First-principles data

GeBi2S2Te2 (space group Imm2, no. 44) (pressurized to 2 GPa) was studied in vdW-DF-cx, where its atomic volume equals 29 Å3/atom.

C3H3BrN2O3 (space group P2_1/m, no. 11) (-0.5% (100) biaxial strain) was studied in r2SCAN+rVV10, where its calculated minimum direct band gap equals 3.404 eV.